Calculated properties

PBE0 gives Ag2O6SbTa (space group R-3, #148) (remark: doubtful: it includes the strain energy of another functional's geometry) an energy of mixing from AgTaO3 and AgSbO3 in the R-3c structure of -25.62 meV/atom.